Formula	System	Functional	Remark	Result
gaseous ICN	name: cyanogen iodide	ωB97M-V//ωB97X-D3(BJ)	not checked against measurements	vertical electron affinity 0.04 eV; adiabatic electron affinity 1.65 eV; anion vertical detachment energy 3.47 eV
butanal adsorbed on α-cristobalite SiO2(101) with 2.4 OSiMe3 and 2.4 OH per nm²	molecularly adsorbed at 0.61 per nm²	r²SCAN+rVV10	distant slab atoms move, so it may depend on the cell's size; one of several forms of this termination; at best metastable, as a reacted form is lower in r2SCAN+rVV10	net Bader charge on the adsorbate 0.03 e; vacuum level shift on adsorption -0.22 eV
CHCO* dissociation to CHC* + O* at the (101̄1) surface of ruthenium	-	optB88-vdW//rev-vdW-DF2	not checked against measurements	reaction energy (each species adsorbed separately) -0.91 eV
aqueous [Bi(H3SiO4)(H2O)7]²⁺	dodecahedral, singlet, ligand bound by 1 O, protonated at O ×3; ligand, in any protonation state: silicate	ωB97M-V/SMD//B3LYP-D4 with 12 explicit outer waters	-	total intrinsic atomic orbital charge on the outer waters 0.50 e